Calculated properties

formula, case, functional, remark, result
excess oxygen atom in a-Ti35Si22N43, "in one cell, at the most stable site, with nearby atoms Si 1.63, Ti 2.02, Ti 2.14 Å away, without zero-point energy", PBEsol on rescaled r2SCAN geometries, "not checked against measurements; a most stable site has a host atom moved to another place, and a lower one may have been missed; a learned potential made the glass", incorporation energy per atom at the most stable site (triplet O2 gas reference) -4.26 eV
excess oxygen atom in a-Ru46W28N26, "one cell, most stable site, distances to neighboring W atoms 1.95, 2.11 and 2.15 Å, without ZPE correction", r2SCAN, "not checked against measurements; a site's energy may be too low, if the glass itself settled; a most stable site has a host atom moved to another place, and a lower one may have been missed; a learned potential made the glass", incorporation energy per atom at the most stable site (triplet O2 gas reference) -2.58 eV
excess carbon atom in a-Ti35Si22N43, "in one cell, at the most stable site, with nearby atoms Si 1.88, Ti 2.04, Ti 2.05, Ti 2.22, Ti 2.22 Å away, without zero-point energy", PBEsol on rescaled r2SCAN geometries, "not checked against measurements; a site's energy may be too low, if the glass itself settled; a cell of the glass isn't fully settled; a most stable site has a host atom moved to another place, and a lower one may have been missed; a learned potential made the glass", "solution energy at the most stable site per atom, relative to diamond 0.37 eV"
excess chlorine atom in a-Ta4N5, "in one cell, at the most stable site, with nearby atoms Ta 2.48, Ta 2.54, Ta 2.59, Ta 2.64, Ta 2.67, N 2.76, N 2.81 Å away, without zero-point energy", RPBE on rescaled r2SCAN geometries, "not checked against measurements; a most stable site has a host atom moved to another place, and a lower one may have been missed; a learned potential made the glass", lowest site solution energy per atom referenced to gaseous Cl2 -0.11 eV
excess chlorine atom in a-Ti35Al15N50, "in one cell, at the most stable site, with nearby atoms Al 2.47, Ti 2.47, Ti 2.57, Al 2.74, N 2.79, N 2.83 Å away, without zero-point energy", PBEsol on rescaled r2SCAN geometries, "not checked against measurements; the glass itself settled at a site, which makes this unsure; a cell of the glass isn't fully settled; a most stable site has a host atom moved to another place, and a lower one may have been missed; a learned potential made the glass", lowest site solution energy per atom referenced to gaseous Cl2 -2.15 eV
an extra S atom in amorphous WSi2, "mean over cells, without zero-point energy", RPBE on rescaled r2SCAN geometries, "not checked against measurements; a most stable site has a host atom moved to another place, and a lower one may have been missed; a learned potential made the glass", incorporation energy per atom at the most stable site (triplet S2 gas reference) -0.43 eV
an extra C atom in amorphous Ta2N, "in one cell, at the most stable site, with nearby atoms Ta 2.15, Ta 2.16, Ta 2.18, Ta 2.22, Ta 2.25, Ta 2.30 Å away, without zero-point energy", r2SCAN, "not checked against measurements; a most stable site has a host atom moved to another place, and a lower one may have been missed; a learned potential made the glass", "solution energy at the most stable site per atom, relative to diamond -1.83 eV"
excess nitrogen atom in a-Ir45Ta55, "one supercell, lowest-energy site, neighbors Ta 2.16, Ta 2.16, Ta 2.18, Ta 2.20, Ta 2.21, Ta 2.22 Å, no zero-point energy", r2SCAN, not checked against measurements; a learned potential made the glass, lowest site solution energy per atom referenced to gaseous N2 -2.97 eV
an extra O atom in amorphous Ta36Si14N50, "in one cell, at the most stable site, with nearby atoms Si 1.66, Ta 2.09, Ta 2.40 Å away, without zero-point energy", RPBE on rescaled r2SCAN geometries, "not checked against measurements; a most stable site has a host atom moved to another place, and a lower one may have been missed; a learned potential made the glass", incorporation energy per atom at the most stable site (triplet O2 gas reference) -3.60 eV
excess helium atom in a-Ti42Si8N50, "in one cell, at the most stable site, with nearby atoms Ti 2.34, N 2.52, N 2.80 Å away, without zero-point energy", RPBE on rescaled r2SCAN geometries, "not checked against measurements; a cell of the glass isn't fully settled; a most stable site has a host atom moved to another place, and a lower one may have been missed; a learned potential made the glass", "insertion energy at the most favourable site per atom, with respect to He gas 0.48 eV"
excess sulfur atom in a-Ti42Si8N50, "no ZPVE, mean of per-cell values", PBEsol on rescaled r2SCAN geometries, "not checked against measurements; the glass itself settled at a site, which makes this unsure; a most stable site has a host atom moved to another place, and a lower one may have been missed; a cell of the glass isn't fully settled; a site's energy may be too low, if the glass itself settled; a learned potential made the glass", incorporation energy per atom at the most stable site (triplet S2 gas reference) -3.04 eV
excess fluorine atom in a-Ti47N33O20, "no ZPVE, mean of per-cell values", r2SCAN, "not checked against measurements; a site's energy may be too low, if the glass itself settled; a most stable site has a host atom moved to another place, and a lower one may have been missed; the glass itself settled at a site, which makes this unsure; a cell of the glass isn't fully settled; a learned potential made the glass", lowest site solution energy per atom referenced to gaseous F2 -5.02 eV
an extra O atom in amorphous Cu50Zr50, "in one cell, at the most stable site, with nearby atoms Zr 2.26, Zr 2.26, Zr 2.30, Zr 2.34, Zr 2.37, Zr 2.40 Å away, without zero-point energy", RPBE on rescaled r2SCAN geometries, "not checked against measurements; a site's energy may be too low, if the glass itself settled; a most stable site has a host atom moved to another place, and a lower one may have been missed; a learned potential made the glass", incorporation energy per atom at the most stable site (triplet O2 gas reference) -4.94 eV
excess hydrogen atom in a-Ti47N33O20, "single cell, lowest-energy site, Ti neighbors at 2.00, 2.00, 2.02 and 2.40 Å, no ZPE", RPBE on rescaled r2SCAN geometries, not checked against measurements; a learned potential made the glass, lowest site solution energy per atom referenced to gaseous H2 -0.43 eV
an extra H atom in amorphous W4N, "in one cell, at the most stable site, with nearby atoms W 1.87, W 1.87, W 1.94 Å away, without zero-point energy", PBEsol on rescaled r2SCAN geometries, not checked against measurements; a learned potential made the glass, lowest site solution energy per atom referenced to gaseous H2 -0.38 eV
an extra S atom in amorphous TiN, "mean over cells, without zero-point energy", r2SCAN, "not checked against measurements; a site's energy may be too low, if the glass itself settled; a most stable site has a host atom moved to another place, and a lower one may have been missed; a learned potential made the glass", incorporation energy per atom at the most stable site (triplet S2 gas reference) -3.13 eV
excess hydrogen atom in a-Ru80P20, "no ZPVE, mean of per-cell values", RPBE on rescaled r2SCAN geometries, the same calculation in r2SCAN missed its lab check on diffusion barriers; a learned potential made the glass, lowest site solution energy per atom referenced to gaseous H2 0.14 eV
excess helium atom in a-Ti35Si22N43, "in one cell, at the most stable site, with nearby atoms N 2.62, N 2.73, Si 2.91, Ti 3.01, Ti 3.07, Ti 3.52, Ti 3.65 Å away, without zero-point energy", RPBE on rescaled r2SCAN geometries, "not checked against measurements; a lowest site has an imaginary mode, so a lower one may exist; a learned potential made the glass", "insertion energy at the most favourable site per atom, with respect to He gas 0.27 eV"
excess hydrogen atom in a-Ta50Si20N30, "no ZPVE, mean of per-cell values", PBEsol on rescaled r2SCAN geometries, not checked against measurements; a learned potential made the glass, lowest site solution energy per atom referenced to gaseous H2 -0.33 eV
excess sulfur atom in a-Ti35Si22N43, "in one cell, at the most stable site, with nearby atoms Ti 2.44, Ti 2.48, Ti 2.51, Ti 2.56, N 2.72, Ti 2.77 Å away, without zero-point energy", r2SCAN, "not checked against measurements; the glass itself settled at a site, which makes this unsure; a most stable site has a host atom moved to another place, and a lower one may have been missed; a learned potential made the glass", incorporation energy per atom at the most stable site (triplet S2 gas reference) -2.06 eV